1. an O vacancy with added Cl near the interface of amorphous HfO2 on amorphous SiO2, 1.2 Å into the amorphous HfO2 from interface 1: r2SCAN (remark: one site in one model; a metastable level in HSE06; the glass itself may hold the carrier; includes a wider rearrangement of the stack; the same calculation in HSE06 missed its lab check) thermodynamic charge-state transition energy (+1/0) measured from the valence band top of amorphous HfO$_2$ 4.07 eV
2. O vacancy in the vicinity of the a-Al$_2$O$_3$/a-HfO$_2$ interface, 3-coordinated site (all Al) in amorphous Al$_2$O$_3$, 5.0 Å away from interface 1: HSE06 (remark: one site in one model; a metastable level; includes a wider rearrangement of the stack; not converged with the cell's size; an unsure charge correction; this method missed its lab check) thermodynamic charge-state transition energy (+1/0) measured from the valence band top of amorphous HfO$_2$ 3.24 eV, (+1/0) charge transition level below the CBM of amorphous HfO$_2$ 2.32 eV, thermodynamic charge-state transition energy (+1/0) measured from the valence band top of amorphous Al$_2$O$_3$ 3.20 eV, (+1/0) charge transition level below the CBM of amorphous Al$_2$O$_3$ 2.24 eV